Simulation summary

(101̄0) BiInAu surface (P6₃mc), 7.8 Å film; r2SCAN; average DOS within approximately ±0.2 eV of the Fermi level 0.426 states/eV per atom
SnTiSc₂N (P4/mmm), P substitutional on N, 1 in 6; r2SCAN+D3(BJ); substitutional energy 2.56 eV
(110) Sn₄CdTe₅ surface (I4), 13.9 Å film; PBEsol; valence band maximum below the vacuum level 4.31 eV
Ca2IrPdZn (Imm2), (100) surface, 4.2 Å film; HSE06; calculated energy band gap 0.00 eV
(100) TaZrScO₆ surface (P4₂nm), 7.2 Å film; HISS+SOC (remark: doubtful: it includes the strain energy of another functional's geometry); surface energy γ 1.36 J m⁻²
PbClI (P4/nmm); r2SCAN+rVV10; formation enthalpy -1.23 eV/atom
AgMg₂Ca₃ (P4/mmm); LAK; average DOS within approximately ±0.4 eV of the Fermi level 0.708 states/eV per atom
Ag2SeO4 (Fddd), (001) surface, 12.5 Å film; HISS; calculated energy band gap 3.47 eV
In₄AgMg₅ (P4/mmm); PBEsol; average volume per atom 21.6 Å3/atom
(001) CrW surface (Imma), 12.8 Å film; HSE06 (remark: doubtful: it includes the strain energy of another functional's geometry); surface energy γ 3.65 J m⁻²
CoK₂F₂Br₂ (C2/m); MS-PBEl; largest atomic spin magnetic moment 2.668 Bohr magnetons
CuPbF6 (P-1), neutral Pb vacancy, 32-atom cell; LDA+U (remark: doubtful: the run may have ended in a false, metastable or unconverged electronic or spin state); net μ_spin per cell 0.143 Bohr magnetons; largest atomic spin magnetic moment 0.035 Bohr magnetons
AgSbTe₂ (silver antimony telluride) (C2/m), (010) facet, 6.5 Å film; GAM; surface energy γ 0.29 J m⁻²
(010) RuMo₂Te₄ surface (P1̄), 13.9 Å film; HSEsol; valence band maximum below the vacuum level 5.05 eV
HgTi (P4/mmm); HSE06 (remark: doubtful: it includes the strain energy of another functional's geometry); formation enthalpy -0.16 eV/atom
Sn₅Cu₄Au₂Pd (P3m1), neutral antisite Pd on the Cu sublattice (site 3 of 4), 36-atom cell; r2SCAN; average nearest-neighbor outward relaxation at the defect site 0.079 Å; maximum host-atom displacement Δr_max 0.118 Å